Formula  Space group  Case  Method  Volume [Å³ per atom]
cubic BaHfO6SrTi  F-43m, cubic  (001) plane strained biaxially by -2.4%  DFT (PBEsol)  12.7